Task: estimate the r²SCAN with HSE06 band edges result for the interface between crystalline Ti₃WN₄ and amorphous Al₂O₃, interfacial oxygen 2 nm⁻² (remark: a learned potential made the glass; doubtful).
Answer: hole barrier height 4.343 eV

Q: What does r²SCAN+rVV10 with HSE06 band edges give for I4/mmm Y2BiO2(101) on Pmmm KAuO2(011) (remark: this method failed a lab check: a barrier's change between two metals on one substrate)?
A: The electron barrier height is 0.48 eV and the hole barrier height is 2.42 eV.

Task: estimate the r²SCAN+rVV10 result for ML WSSe (Se side down) in contact with Ir(111).
Answer: energy per unit area to separate the interface into unrelaxed slabs 0.887 J m-2, sheet-to-surface distance 2.603 Å, WF of the contact 5.644 eV and shift of the vacuum level caused by the 2D overlayer -0.500 eV

Task: estimate the r²SCAN+rVV10 result for Cu(001) on Mo-ended MoB2(0001) (rhombohedral MoB2 structure).
Answer: work of separation 4.17 J m-2, work of adhesion (capped at twice the metal surface energy) 4.04 J m-2, contact angle θ 0 ° and separation between the metal and substrate slabs 2.11 Å

Task: estimate the DFT (r2SCAN) result for amorphous BaMgO₂ on GaN (remark: a learned potential made the glass).
Answer: dielectric layer mass density 4.351 g/cm³ and ε∞ of the gate dielectric 3.261

Task: estimate the hybrid DFT (HSE06) result for SiO₂/Si(001) abrupt interface with Al substituted for Si (areal density 1.69 × 10¹⁴ cm⁻²) (remark: an idealized interface; this method failed its lab check).
Answer: segregation energy relative to bulk silicon -1.17 eV

Task: estimate the r²SCAN+rVV10 result for hexagonal AuSn(0001) deposited on orthorhombic Si₂N₂O(100).
Answer: shortest nearest-neighbour distance across the interface 2.10 Å

Q: What does r²SCAN+rVV10 give for W(110) on top of LiF(110) (rock salt type) (remark: this method failed a lab check: a work of adhesion's change between two substrates)?
A: The work of separation is 0.72 J m-2, the work of adhesion (capped at twice the metal surface energy) is 0.72 J m-2 and the contact angle θ is 145 °.

Q: What does r²SCAN+rVV10 give for P42/m PdS(001) on Pm-3m PbTiO3(100)?
A: The work of separation is 0.99 J m-2, the shortest nearest-neighbour distance across the interface is 2.08 Å and the interface dipole is 0.89 eV.

Q: What does DFT (r2SCAN) give for the interface between crystalline MoV and amorphous HfSiO₄ (remark: a learned potential made the glass; this method failed its lab check)?
A: The EWF is 4.238 eV.

Task: estimate the r²SCAN+rVV10 result for Li(110) on top of TiSi-terminated Ti₅Si₃(10−11) (Mn5Si3 type).
Answer: work of separation 2.03 J m-2, work of adhesion (capped at twice the metal surface energy) 1.10 J m-2, contact angle θ 0 ° and separation between the metal and substrate slabs 1.23 Å

Q: What does r²SCAN+rVV10 give for orthorhombic Ga(001) deposited on cubic K₂PdCl₆(111) (remark: this method failed a lab check: work of separation)?
A: The work of separation is 0.82 J m-2.